First-principles data

Crystal & System & Functional & Remark & Result \\
\hline
Si & substitutional chlorine atom, charge +2, spin 1/2, about C2v symmetry, nucleus: Si with 3 Si at 2.31 to 2.32 Å, with the most spin, mean of 2 alike & r2SCAN on HSE06 geometries & - & Voronoi atomic spin population ρ 0.259 electrons \\
Sr-site-substituted SrTiO3 in the perovskite structure (4 Ca per 8 f.u.) & single SQS, (110) film under -2% biaxial strain, space group Pm, pseudocubic axes a ≤ b & DFT-LDA & not checked against measurements; for one orientation of the dopants & cell length a 3.796 Å; cell length b 3.833 Å; lattice parameter c 3.746 Å; unit-cell volume per formula unit (V/Z) 54.46 Å^3 \\